With optB88-vdW, we obtain for a two-dimensional structure of ordered MoS$_{1.5}$Se$_{0.5}$ (space group No. 12) (2 layers) an electron affinity χ of 4.19 eV. Calculations on GeSi3O8 (space group Immm) with HSE06@PBE yield a computed E$_{gap}$ of 5.87 eV. With GGA-PBEsol, we obtain for the (10$\bar{1}$0) surface plane of w-InN (6.1 Å film) an ionisation energy of 5.24 eV. Calculations on ordered Cd$_{0.5}$Zn$_{0.5}$Te (space group No. 160) with PET-OMat-S (machine-learned potential) yield an average volume per atom of 32.9 Å³ per atom. Calculations on the (001) surface of Ga2Al2SiO8 (space group C2/m) (22.3 Å film) with LDA yield an electron affinity χ of 5.28 eV. Calculations on ordered Sc$_{0.5}$Al$_{0.5}$N (space group No. 123) with LDA yield an average volume per atom of 9.7 Å³ per atom. With GGA-PBE, we obtain for a neutral Cu-on-Si antisite in ZrCuSiAs (space group No. 129) (32-atom cell, from the pure elements) (remark: doubtful: it includes the strain energy of another functional's geometry) an energy of formation of 0.81 eV. With PET-OMat-S (machine-learned potential), we obtain for a neutral In vacancy (3-fold site) in In2NAs (space group R3m) (under -2% of biaxial strain in the (0001) plane (on the ordered crystal's own axes), 28-atom cell, from the pure elements) an energy of formation of 2.19 eV. With GGA-PBEsol, we obtain for a neutral O vacancy defect in GeSiN$_2$O (space group No. 4) (30-atom cell) a computed widest gap in the density of states around E$_F$ of 3.595 eV and a computed occupied-unoccupied gap of 3.595 eV. When bulk YNbO4 (C2/c) is measured, the optical gap is 4.3 eV (luminescence excitation spectrum). With HSE06@PBE, we obtain for the (001) surface of YNbO4 (space group P2/c) (10.5 Å film) a computed smallest direct gap of 5.620 eV. With GGA-PBEsol, we obtain for a neutral O vacancy defect (site 3 of 4) in Fe$_2$TeSO$_8$F$_2$ (space group No. 5) (28-atom cell, from the pure elements) an energy of formation of 2.47 eV. Calculations on ordered Hf$_{0.5}$Zr$_{2.5}$N$_4$ (space group No. 82) with PET-OMat-S (machine-learned potential) yield an average volume per atom of 15.9 Å³ per atom.